When a surface Zn atom (bonded to O and 2 F, and to Cl of the adsorbate; 0.2 Å below the adsorbate-free surface's top heavy atom) beside intact adsorbed SiMe3Cl on fluorinated ZnO(10-10) surface of wurtzite, 11.9 F per nm² (adsorption density 0.75 nm⁻²) is calculated with PBEsol ΔSCF on r²SCAN+rVV10 geometries (remark: its lab check passed, but had no case like this; the surface is metastable, as it has a lower form; at best metastable, as a reacted form is lower; a bond of the surface opens), the Zn 2p3/2 binding energy shift relative to the substrate peak is 0.76 eV.